Calculated properties

crystal; symmetry; system; theory; remark; result
double perovskite LiLa2TaO6; -; applied [100]–[010] shear of +2.4%; TM; -; "energy relative to the unstrained cell 1.336 meV/atom; shear stress 1.288 GPa"
Cs3RhF6; C2/m, No. 12; ε_[010] = -1%, uniaxial; SevenNet-0 (machine-learned potential); -; "energy relative to the unstrained cell 0.129 meV/atom; uniaxial stress, positive in tension -0.188 GPa"
In4Al2P3Sb2As; R3, No. 146; biaxially strained by -0.75% in the (10-10) plane; DFT (PBEsol); -; "energy relative to the unstrained cell 1.012 meV/atom; mean in-plane stress, positive in tension -0.814 GPa"
InGaWO6; P-31c, No. 163; ε_[0001] = -0.5%, uniaxial; DFT (r2SCAN); -; "energy relative to the unstrained cell 0.192 meV/atom; uniaxial stress, positive in tension -0.789 GPa"
Bi8Te3; R-3m, No. 166; biaxially strained by -0.5% in the (0001) plane; DFT (r2SCAN); -; "energy relative to the unstrained cell 0.364 meV/atom; mean in-plane stress, positive in tension -0.319 GPa"
Cu4AlInS6; Cm, No. 8; ε_[001] = -2%, uniaxial; CHGNet 0.3.0 (machine-learned potential); -; "energy relative to the unstrained cell 1.009 meV/atom; uniaxial stress, positive in tension -0.750 GPa"
Ta2MoOs; Fm-3m, No. 225; biaxially strained by +4.5% in the (111) plane; PET-OMat-S (machine-learned potential); -; "energy relative to the unstrained cell 81.53 meV/atom; mean in-plane stress, positive in tension 17.31 GPa"
TiMoCo6; P-6m2; -3% biaxial strain in the (0001) plane, other dimensions held; EAM (force field); -; "energy relative to the unstrained cell 27.99 meV/atom; mean in-plane stress, positive in tension -13.19 GPa"
η2-AlCu; -; biaxially strained by +0.75% in the (001) plane; EAM (force field); -; "energy relative to the unstrained cell 1.218 meV/atom; mean in-plane stress, positive in tension 1.991 GPa"
ZrNb3Si2; Fmm2; +2% biaxial strain in the (010) plane, other dimensions held; SevenNet-l3i5 (machine-learned potential); -; "energy relative to the unstrained cell 14.68 meV/atom; mean in-plane stress, positive in tension 6.473 GPa"
YIr2In; P63/mmc, No. 194; ε_[1-100] = +1.5%, uniaxial; DFT (PBEsol); -; "energy relative to the unstrained cell 1.207 meV/atom; uniaxial stress, positive in tension 1.365 GPa"
In2B4PSb5; P3m1; +1.5% biaxial strain in the (0001) plane, other dimensions held; rev-vdW-DF2; doubtful; energy relative to the unstrained cell 4.737 meV/atom
C16H4Cl4N4; P-1, No. 2; biaxially strained by -0.5% in the (010) plane; rVV10; -; "energy relative to the unstrained cell 0.031 meV/atom; mean in-plane stress, positive in tension -0.082 GPa"
Ba3Ti2O7; Imm2, No. 44; biaxially strained by -3% in the (010) plane, cell otherwise fixed; rigid-ion Morse (force field); doubtful; "energy relative to the unstrained cell 24.23 meV/atom; mean in-plane stress, positive in tension -9.885 GPa"
Mo2FeB2; P4/mbm; +0.8% biaxial strain in the (110) plane; SevenNet-l3i5 (machine-learned potential); -; "energy relative to the unstrained cell 2.054 meV/atom; mean in-plane stress, positive in tension 3.855 GPa"
MnCu4Hg5; P4/mmm, No. 123; biaxially strained by -2.4% in the (001) plane; MACE-MPA-0 (machine-learned potential); -; "energy relative to the unstrained cell 0.282 meV/atom; mean in-plane stress, positive in tension -0.128 GPa"
ordered Sn0.1Ge0.1Si0.8; Imm2, No. 44; ε_[001] = +2%, uniaxial; DFT (r2SCAN); -; "energy relative to the unstrained cell 3.235 meV/atom; uniaxial stress, positive in tension 2.445 GPa"
MgPd5Al4; P4/mmm, No. 123; biaxially strained by -2% in the (100) plane; PET-OMAD-S (machine-learned potential); -; "energy relative to the unstrained cell 3.651 meV/atom; mean in-plane stress, positive in tension -2.024 GPa"
Al3B4P5As2; Imm2, No. 44; biaxially strained by -1.5% in the (010) plane; DFT (r2SCAN); -; "energy relative to the unstrained cell 6.051 meV/atom; mean in-plane stress, positive in tension -4.198 GPa"
Zr2Co3Ni; R-3m, No. 166; biaxially strained by -0.75% in the (10-10) plane; PET-OMAD-S (machine-learned potential); -; "energy relative to the unstrained cell 1.494 meV/atom; mean in-plane stress, positive in tension -2.479 GPa"
Ga3Al4P6As; R3m; +3.6% biaxial strain in the (0001) plane; DFT (r2SCAN); -; "energy relative to the unstrained cell 31.16 meV/atom; mean in-plane stress, positive in tension 6.371 GPa"
Au2Ag2Ga; P4/mbm, No. 127; -3% [110] uniaxial strain, lateral dimensions fixed; MACE-MPA-0 (machine-learned potential); -; "energy relative to the unstrained cell 7.264 meV/atom; uniaxial stress, positive in tension -4.210 GPa"
YRuPO; P4/nmm; +1% biaxial strain in the (001) plane, other dimensions held; SevenNet-0 (machine-learned potential); -; "energy relative to the unstrained cell 3.891 meV/atom; mean in-plane stress, positive in tension 3.873 GPa"
In2Ga3Al3As8; P3m1, No. 156; biaxially strained by -1.6% in the (10-10) plane; PET-OMat-S (machine-learned potential); -; "energy relative to the unstrained cell 4.942 meV/atom; mean in-plane stress, positive in tension -2.006 GPa"
Ti2Cu3; P4/nmm; +2.25% shear strain between [100] and [001]; SevenNet-l3i5 (machine-learned potential); -; "energy relative to the unstrained cell 1.231 meV/atom; shear stress 1.266 GPa"
Li2CdSTe; P3m1, No. 156; biaxially strained by +4.5% in the (0001) plane; PET-OMat-S (machine-learned potential); -; "energy relative to the unstrained cell 17.27 meV/atom; mean in-plane stress, positive in tension 2.557 GPa"
GaSc2N3; Cmcm, No. 63; biaxially strained by +3% in the (100) plane, cell otherwise fixed; PET-OMAD-S+D3(BJ) (machine-learned potential); -; "energy relative to the unstrained cell 25.46 meV/atom; mean in-plane stress, positive in tension 10.45 GPa"
WAs2; C2/m, No. 12; biaxially strained by +1.6% in the (001) plane; PET-OMAD-S (machine-learned potential); -; "energy relative to the unstrained cell 5.915 meV/atom; mean in-plane stress, positive in tension 3.437 GPa"
Y2Ru3Cu; R-3m, No. 166; biaxially strained by +1.2% in the (0001) plane; PET-MAD-S 1.6 (machine-learned potential); -; "energy relative to the unstrained cell 4.000 meV/atom; mean in-plane stress, positive in tension 3.026 GPa"
L10 NiFe; P4/mmm; +1.12% shear strain between [001] and [100]; PET-OMat-S (machine-learned potential); -; "energy relative to the unstrained cell 0.540 meV/atom; shear stress 1.371 GPa"
ScAg2O4; I41/a, No. 88; biaxially strained by -2% in the (001) plane; DFT (PBEsol); -; "energy relative to the unstrained cell 8.291 meV/atom; mean in-plane stress, positive in tension -5.682 GPa"
PbGeSi; P-3m1, No. 164; biaxially strained by +2.4% in the (0001) plane; PET-MAD-S 1.6 (machine-learned potential); -; "energy relative to the unstrained cell 9.137 meV/atom; mean in-plane stress, positive in tension 2.248 GPa"